Computed values

At the DFT-HSE06 level, an O vacancy with added NH near the interface of orthorhombic Hf0.5Zr0.5O2(100) on amorphous SiO2 (d = 0.3 Å from interface 1, in the o-Hf0.5Zr0.5O2 region) (remark: one site in one model; the passivant doesn't stay bonded at the defect; includes a wider rearrangement of the stack; its depth differs with its charge; this method missed its lab check) shows a (+6/+5) charge transition level above the VBM of orthorhombic Hf0.5Zr0.5O2 of 0.50 eV.

At the DFT-HSE06 level, an O vacancy near the interface of orthorhombic Hf0.5Zr0.5O2(100) on amorphous Al2O3 (4.6 Å into orthorhombic Hf0.5Zr0.5O2 from interface 2, site bonded to 1 Hf + 2 Zr) (remark: one site in one model; this method missed its lab check) shows a (+2/+1) charge transition level above the VBM of orthorhombic Hf0.5Zr0.5O2 of 3.60 eV, a depth of the (+2/+1) trap level below the conduction band edge of orthorhombic Hf0.5Zr0.5O2 of 1.97 eV, an E(+2/+1) − EV, with EV of amorphous Al2O3 of 3.03 eV, a thermodynamic transition level (+2/+1), energy below the conduction band minimum of amorphous Al2O3 of 2.41 eV, a (+1/0) charge transition level above the VBM of orthorhombic Hf0.5Zr0.5O2 of 4.09 eV and a depth of the (+1/0) trap level below the conduction band edge of orthorhombic Hf0.5Zr0.5O2 of 1.47 eV.